Within r2SCAN+D3(BJ), sulfur-site antimony (site 4 of 4) in VSn3S4Te4 (space group P3m1) (substituted fraction x = 1/12) (remark: doubtful: it includes the strain energy of another functional's geometry) is found to have a ΔE_sub of 2.31 eV. Within DFT-PBEsol, SrNi2Si2N (space group I4/mmm) is found to have a density of states N(E) averaged over approximately EF ± 0.2 eV of 0.327 states/eV per atom, a shear modulus (VRH average) of 59.00 GPa, an isotropic Young's modulus in the Voigt–Reuss–Hill (VRH) scheme of 154.7 GPa, a single-crystal elastic constant C11 of 170.7 GPa, a single-crystal elastic constant C12 of 95.36 GPa and a single-crystal elastic constant C13 of 110.9 GPa. Zn substituting for Ga in La2InGa (space group P4/mmm) (1 in 8) was studied in DFT-PBEsol, where its density of states N(E) averaged over approximately EF ± 0.4 eV equals 0.732 states/eV per atom. Within DFT-PBEsol, the (11-20) surface of Ba2NiGe (space group R3m) (6.4 Å film) is found to have a density of states N(E) averaged over approximately EF ± 0.2 eV of 1.228 states/eV per atom. The (100) facet of SrZnGa (space group Imm2) (slab thickness = 9.2 Å) was studied in DFT (r2SCAN), where its mean nearest-neighbor separation equals 2.854 angstrom, its geometric slab thickness excluding atomic radii equals 7.344 angstrom and its minimum atomic pair distance r_min equals 2.610 angstrom. The (100) facet of YB2C (space group Pbam) (slab thickness = 6.7 Å) was studied in DFT (LDA), where its density of states N(E) averaged over approximately EF ± 0.2 eV equals 0.236 states/eV per atom. N substituting for C in MoMnGaC (space group P63mc) (1 in 8) was studied in DFT-PBEsol, where its density of states N(E) averaged over approximately EF ± 0.4 eV equals 0.536 states/eV per atom, its electron spin polarization in an energy window around EF equals -29.19 %, its net magnetic moment of the simulation cell (spin only) equals 14.29 μB and its largest atomic spin magnetic moment equals 1.707 μB. CaPb4Te2Se3 (space group Cm) was studied in hybrid DFT (HSE06), where its average distance d_avg from Te to the 6 nearest atoms equals 3.197 angstrom and its average distance d_avg from Se to the 6 nearest atoms equals 3.112 angstrom. The (10-10) facet of Mg2Si (space group P-62m) (slab thickness = 6.1 Å) was studied in PET-MAD-S 1.6 (machine-learned potential), where its surface energy equals 0.97 J m-2. As measured, SnO2 (P42/mnm) has an electron mass of 0.3 m_e (density-of-states). SnO2 (space group P-3m1) was studied in rev-vdW-DF2, where its electron effective mass m* equals 0.27 m₀. Within DFT-PBEsol, tungsten-site rhenium (site 5 of 5) in W5MoIr5Cu (space group Pm) (substituted fraction x = 1/10) is found to have a density of states N(E) averaged over approximately EF ± 0.4 eV of 0.575 states/eV per atom. The (010) facet of FeCo5 (space group Cmmm) (slab thickness = 10.5 Å) was studied in PBEsol+DMFT, where its largest paramagnetic-state d-shell local moment at long times equals 2.104 μB and its max. instantaneous d moment equals 2.528 μB.